Simulation summary

According to HISS, a substitutional fluorine impurity (F_O) in amorphous InGaZnO4 prepared by melt quenching at 270 K/ps (at an O site originally bonded to Ga at 1.90 Å, Ga at 2.04 Å, In at 2.12 Å, In at 2.30 Å) (remark: a learned potential made the glass; not checked against measurements; one site in one model; one of its charges may have a lower form; includes a lasting rearrangement of the glass) has a (+/-) level's depth below the conduction band minimum of -0.79 eV.